First-principles data

With transition-state theory with Eckart tunneling on PBE0-D3(BJ)//ωB97X-D3(BJ), we obtain for the gas-phase abstraction Ru(MeCp)2 + H → Ru(cyclo[C(CH2)CHCHCHCH])(MeCp) + H2 (remark: not checked against measurements) a log10 of the high-pressure-limit rate constant (cm³ molecule⁻¹ s⁻¹) at 100 °C of -12.7, a log10 of the high-pressure-limit rate constant (cm³ molecule⁻¹ s⁻¹) at 200 °C of -12.2, a log10 of the high-pressure-limit rate constant (cm³ molecule⁻¹ s⁻¹) at 300 °C of -11.8 and a log10 of the high-pressure-limit rate constant (cm³ molecule⁻¹ s⁻¹) at 400 °C of -11.5.
With binary-encounter-Bethe (BEB) theory on G0W0 levels//ωB97X-D3(BJ), we obtain for gaseous NbFCl3 (name: trichlorofluoroniobium) (remark: not checked against measurements) a maximum of the total ionization cross section σ_ion(E) for electron collisions of 15.5 Å² and a peak position of the electron-impact ionization cross section of 75 eV.
Calculations on Re on Cd's site in wurtzite CdS [P63mc] with r2SCAN+rVV10 (remark: the spin is unsure) yield an unpaired-spin count for q = +3 of 2, an unpaired-spin count for q = +2 of 1, an unpaired-spin count for q = +1 of 0.0, a m_loc(Re), q = +3, PAW-sphere projection of 1.34 Bohr magnetons and a m_loc(Re), q = +2, PAW-sphere projection of 0.71 Bohr magnetons.
With r2SCAN, we obtain for Na diffusing by the vacancy mechanism in hexagonal AlTa2C [P63/mmc] (substituting for Al, as a complex with a vacant Al site) (remark: this method missed its lab check) an activation energy of diffusion at a fixed vacancy concentration of 1.01 eV.
With r2SCAN+rVV10 with HSE06 band edges, we obtain for a Mo-on-Mg substitution (MoMg) in cubic ordered Mg0.75Cd0.25Te [P-43m] (chemically ordered alloy) (remark: such peaks were too low in GaN) a luminescence band maximum for radiative capture of a hole by the defect with charge 0 of 1.79 eV.
With PBEsol, we obtain for H diffusion along the Σ11 (113)[1-10] symmetric tilt grain boundary in fcc Ag (remark: the same calculation in r2SCAN missed its lab check) an excess energy of H on a substitutional site over the most favorable H configuration there of 0.77 eV and an interstitial hydrogen energy relative to the most stable hydrogen state there of 0.00 eV.
Calculations on an O atom (neighbours Ga at 1.84 Å (which has 4 O), Ga at 1.85 Å (5 O), Zn at 2.09 Å (4 O)) in amorphous oxide of Ga and Zn in the atomic ratio 2:1 (defect-free, melt-quenched sample 4) with r2SCAN (remark: not checked against measurements; a learned potential made the glass) yield an initial-state O 1s core-level binding energy shift relative to the O average in the defect-free film of -0.27 eV.
Calculations on ZrO2:(Ge,Sn) in the polar Pca2₁ phase, on 3.12% and 3.12% of cation sites respectively (cell relaxed to zero stress, single Zr30GeSnO64 SQS, all units switched together through Pbcm, oxygen penetrating the cation planes) with r2SCAN (remark: not checked against measurements) yield a ferroelectric switching barrier of 151.5 meV per formula unit, an end-point energy difference of the switching path (final minus initial) at fixed dopant arrangement of 1.2 meV per formula unit and a half of the polarisation reversal 2P_s along the c-axis of 74.8 μC/cm2.